crystal  symmetry  case  theory  remark  frequency of the lowest Γ-point optical mode (negative values denote imaginary frequencies) [cm⁻¹]
CdCl2-type CoCl2  R-3m  +1.6% uniaxial strain along [11-20]  vdW-DF-cx  -  160.6
Hg2Mg3S4Se  R3m  -  PET-MAD-S 1.6 (machine-learned potential)  -  20.10
MoAsBr  R3m  under 0.5 GPa  r²SCAN+rVV10  -  145.8
CV2  P-3m1  -  GFN1-xTB (tight binding)  -  148.4
aluminium nitride  P63/mmc  -  rVV10  -  -39.48
1T-niobium(IV) selenide  -  -0.5% (0001) biaxial strain  PBE+D3(BJ)  -  151.1
Pb2TiBiO6  Fm-3m  -  SevenNet-0 (machine-learned potential)  -  -176.6
Ba2NdIn  Fm-3m  -  MACE-MPA-0 (machine-learned potential)  -  32.09
ordered AlAs0.5Sb0.5  R3m  -  PBE+D3(BJ)  -  56.17
BiAs  R3m  -  BLYP  doubtful: it relaxed to a cell whose proportions differ from the given one's by over 8%  135.3
TaWCo6  P-6m2  -  PET-OMat-S (machine-learned potential)  -  98.86
aluminum(III) oxide  R3m  -0.75% (0001) biaxial strain  DFT-r2SCAN  -  234.0
Hg2ZnSTe2  P3m1  -  DFT-PBE  -  19.20
MoTe2  -  sheet  Stillinger-Weber (force field)  -  116.8
Pb2LaTaO6  P4/mmm  -  MACE-MPA-0 (machine-learned potential)  -  -275.4
ordered Zr0.5Ti0.5S2  P-3m1  (0001) biaxial strain, ε_∥ = +2.4%, ε_⊥ = 0  PBE+D3(BJ)  -  24.18